Simulation summary

amorphous B53Mg31Si16 oxynitride with 17% N by r2SCAN with HSE06's shift (remark: a learned potential made the glass) → computed Tauc gap 5.845 eV, refractive index at 633 nm 1.615
amorphous As24Se76 by r2SCAN with HSE06's shift (remark: a learned potential made the glass; this method failed a lab check: Tauc gap, between like materials) → computed Tauc gap 1.500 eV
amorphous Si69Ti13B11Al7 oxide by r2SCAN with HSE06's shift (remark: a learned potential made the glass) → computed Tauc gap 4.778 eV, refractive index at 633 nm 1.578
amorphous Hf47Si24La17Y12 oxynitride with 12% N by r2SCAN with HSE06's shift (remark: a learned potential made the glass) → computed Tauc gap 4.396 eV, refractive index at 633 nm 2.020
amorphous Si55K23Mg22 oxide by r2SCAN with HSE06's shift (remark: a learned potential made the glass) → computed Tauc gap 5.718 eV, refractive index at 633 nm 1.511
amorphous gallium-germanium-antimony-tellurium (27 at.% Ga, 8 at.% Ge, 10 at.% Sb and 55 at.% Te) by r2SCAN with HSE06's shift (remark: a learned potential made the glass; this method failed a lab check: Tauc gap, between like materials) → computed Tauc gap 0.704 eV
a-Zr₂₁.₂W₆.₄Ta₃.₁O₆₉.₃ by r2SCAN with HSE06's shift (remark: a learned potential made the glass) → computed Tauc gap 4.126 eV, refractive index at 633 nm 2.160
a-Zr₃₀.₉Hf₃.₄O₅₉.₈N₅.₉ by r2SCAN with HSE06's shift (remark: a learned potential made the glass) → computed Tauc gap 3.988 eV, refractive index at 633 nm 2.260
a-Y₂₄.₃Zr₁₃.₁O₆₂.₆ by r2SCAN with HSE06's shift (remark: a learned potential made the glass) → computed Tauc gap 5.282 eV, refractive index at 633 nm 2.056
amorphous gallium-germanium-tellurium (14 at.% Ga, 37 at.% Ge and 49 at.% Te) by r2SCAN with HSE06's shift (remark: a learned potential made the glass; this method failed a lab check: Tauc gap, between like materials) → computed Tauc gap 0.551 eV
a-Si₂₄.₉B₅.₈Ba₂.₉Ca₂.₅O₆₃.₉ by r2SCAN with HSE06's shift (remark: a learned potential made the glass) → computed Tauc gap 6.979 eV, refractive index at 633 nm 1.505
amorphous silicon-arsenic-tellurium-selenium (8 at.% Si, 48 at.% As, 18 at.% Te and 26 at.% Se) by r2SCAN with HSE06's shift (remark: a learned potential made the glass; this method failed a lab check: Tauc gap, between like materials) → computed Tauc gap 1.095 eV